Calculations on a loss peak (mostly the O-H stretch of hydrogen-bonded OH bonded to Si) in the infrared difference spectrum (after less before, reacting groups only, field normal to the surface, 20 cm-1 line width) of the step O-HfCl3* + N2H4 → O-HfCl2(NHNH2)* + HCl (earlier: HfCl4 binds at O-H and loses Cl as HCl) on (101)-oriented alpha-cristobalite SiO2 with 4.9 Q3 Si-OH surface sites per nm² (supercell cross-section 1.6 nm²) with r2SCAN+rVV10 (remark: such values missed their lab check in r2SCAN+rVV10; the product may have lower forms) yield a band position (harmonic approximation) of 3634 cm⁻¹.